crystal  space group  case  method  result
HfSn2Se6  R-3  -2% biaxial strain in the (0001) plane  r2SCAN+D3(BJ)  strain energy 8.840 meV atom⁻¹; mean biaxial stress (tension positive) -2.739 GPa
Li₂CdSTe  P3m1, trigonal  +4.5% equibiaxial strain in (0001)  r²SCAN  strain energy 18.93 meV atom⁻¹; mean biaxial stress (tension positive) 2.826 GPa
Rb₂Pt₃S₄  Fmmm, orthorhombic  -3% biaxial strain in (001), no Poisson relaxation  LDA  strain energy 16.61 meV atom⁻¹; mean biaxial stress (tension positive) -4.014 GPa
magnesium cyanamide  R-3m, rhombohedral  -0.5% equibiaxial strain in (11-20)  MACE-MPA-0 (machine-learned potential)  strain energy 0.479 meV atom⁻¹; mean biaxial stress (tension positive) -1.334 GPa
WCrNi₆  Pmm2, orthorhombic  uniaxial [010] strain of +1%  SevenNet-0 (machine-learned potential)  strain energy 0.779 meV atom⁻¹; uniaxial stress σ (positive in tension) 2.153 GPa
Ni₂AgCu₅  Pmm2, orthorhombic  -3% [100] uniaxial strain, lateral dimensions fixed  EAM (force field)  strain energy 6.937 meV atom⁻¹; uniaxial stress σ (positive in tension) -6.450 GPa
gamma-selenium(IV) oxide  -  -1% equibiaxial strain in (001)  rev-vdW-DF2  strain energy 0.866 meV atom⁻¹; mean biaxial stress (tension positive) -0.758 GPa
GaB₄P₅  R3m, rhombohedral  -1.5% biaxial strain in (0001), no Poisson relaxation  PET-OMat-S (machine-learned potential)  strain energy 5.630 meV atom⁻¹; mean biaxial stress (tension positive) -4.688 GPa